Calculated properties

Calculations on the O atom (of those within 4 Å) whose 1s level changes most at an O vacancy (charge +2) in low-density amorphous InGaZnO4 (5.53 g/cm³) with r2SCAN (remark: such values missed their lab check; a learned potential made the glass; some sites include a lasting rearrangement of the glass) yield a ¹⁷O C_Q magnitude (mean of 32 sites) of 4.24 MHz, a smallest absolute ¹⁷O NQCC (C_Q) of 32 oxygen sites of 1.73 MHz, a max abs(C_Q) of ¹⁷O over 32 sites of 6.96 MHz, a variability (1 SD) in the magnitude of the ¹⁷O QCC (C_Q) across 32 sites of 1.51 MHz, a 5-site mean of the magnitude of C_Q = eQV_zz/h for O-17 bound to 2 In and 1 Ga of 5.62 MHz and a size of the quadrupole coupling C_Q of ¹⁷O (mean over the 3 sites where it's bonded to 2 In, 1 Ga and 1 Zn) of 3.87 MHz.